DFT results

V2CP MAX phase [P63/mmc] by r2SCAN → electric field gradient (EFG) V_zz at vanadium nuclei 0.84 ×10²¹ V/m², EFG asymmetry parameter η at the V site 0.00, V quadrupolar coupling constant C_Q (absolute value) 1.05 MHz, frequency of the uppermost V NQR line 0.226 MHz, electric field gradient (EFG) V_zz at carbon nuclei 0.39 ×10²¹ V/m², EFG asymmetry parameter η at the C site 0.00
orthorhombic SrMg2NiF8 [Cmmm] by r²SCAN+U → electric field gradient (EFG) V_zz at strontium nuclei 6.50 ×10²¹ V/m², EFG asymmetry parameter η at the Sr site 0.23, Sr quadrupolar coupling constant C_Q (absolute value) 47.9 MHz, frequency of the uppermost Sr NQR line 7.95 MHz, electric field gradient (EFG) V_zz at magnesium nuclei 1.38 ×10²¹ V/m², EFG asymmetry parameter η at the Mg site 0.83
rhombohedral ZnCrF6 [R-3] by r²SCAN+U → electric field gradient (EFG) V_zz at zinc nuclei -0.49 ×10²¹ V/m², EFG asymmetry parameter η at the Zn site 0.00, Zn quadrupolar coupling constant C_Q (absolute value) 1.44 MHz, frequency of the uppermost Zn NQR line 0.432 MHz, electric field gradient (EFG) V_zz at chromium nuclei 10.5 ×10²¹ V/m², EFG asymmetry parameter η at the Cr site 0.00
La2Pt3Al4Ge [P-4m2] by r2SCAN → electric field gradient (EFG) V_zz at lanthanum nuclei 6.83 ×10²¹ V/m², EFG asymmetry parameter η at the La site 0.99, La quadrupolar coupling constant C_Q (absolute value) 34.0 MHz, frequency of the uppermost La NQR line 6.52 MHz, electric field gradient (EFG) V_zz at germanium nuclei -14.7 ×10²¹ V/m², EFG asymmetry parameter η at the Ge site 0.00
C15 YFe2 [Fd-3m] by r2SCAN → electric field gradient (EFG) V_zz at yttrium nuclei 0.00 ×10²¹ V/m², electric field gradient (EFG) V_zz at iron nuclei -5.34 ×10²¹ V/m², EFG asymmetry parameter η at the Fe site 0.00
C8H2Cu2N12O [C2/c] by r²SCAN+rVV10 → electric field gradient (EFG) V_zz at oxygen nuclei -13.1 ×10²¹ V/m², EFG asymmetry parameter η at the O site 0.84, O quadrupolar coupling constant C_Q (absolute value) 8.09 MHz, frequency of the uppermost O NQR line 2.20 MHz, electric field gradient (EFG) V_zz at hydrogen nuclei 3.83 ×10²¹ V/m², EFG asymmetry parameter η at the H site 0.10
Ba2LuWO6 [R-3m] by r²SCAN+U → electric field gradient (EFG) V_zz at barium nuclei -2.78 ×10²¹ V/m², EFG asymmetry parameter η at the Ba site 0.00, Ba quadrupolar coupling constant C_Q (absolute value) 15.9 MHz, frequency of the uppermost Ba NQR line 7.95 MHz, electric field gradient (EFG) V_zz at lutetium nuclei -0.91 ×10²¹ V/m², EFG asymmetry parameter η at the Lu site 0.02
orthorhombic SrCa3Mg3 [Cmmm] by r2SCAN → electric field gradient (EFG) V_zz at strontium nuclei -2.32 ×10²¹ V/m², EFG asymmetry parameter η at the Sr site 0.82, Sr quadrupolar coupling constant C_Q (absolute value) 17.1 MHz, frequency of the uppermost Sr NQR line 2.69 MHz
Pt3BiSbSe2 [C2/m] by r2SCAN → electric field gradient (EFG) V_zz at bismuth nuclei 18.2 ×10²¹ V/m², EFG asymmetry parameter η at the Bi site 0.89, Bi quadrupolar coupling constant C_Q (absolute value) 186 MHz, frequency of the uppermost Bi NQR line 28.9 MHz, electric field gradient (EFG) V_zz at antimony nuclei -6.59 ×10²¹ V/m², EFG asymmetry parameter η at the Sb site 0.05
tetragonal La2MnCuN [P4/mmm] by r2SCAN → electric field gradient (EFG) V_zz at nitrogen nuclei -0.20 ×10²¹ V/m², EFG asymmetry parameter η at the N site 0.00, N quadrupolar coupling constant C_Q (absolute value) 0.101 MHz, frequency of the uppermost N NQR line 0.075 MHz
tetragonal MgSnGeCl6 [P4_2nm] by r²SCAN+rVV10 → electric field gradient (EFG) V_zz at germanium nuclei -2.20 ×10²¹ V/m², EFG asymmetry parameter η at the Ge site 0.78, Ge quadrupolar coupling constant C_Q (absolute value) 10.4 MHz, frequency of the uppermost Ge NQR line 1.65 MHz
tetragonal Li3ReH8 [I-42m] by r2SCAN → electric field gradient (EFG) V_zz at rhenium nuclei 15.9 ×10²¹ V/m², EFG asymmetry parameter η at the Re site 0.00, Re quadrupolar coupling constant C_Q (absolute value) 748 MHz, frequency of the uppermost Re NQR line 224 MHz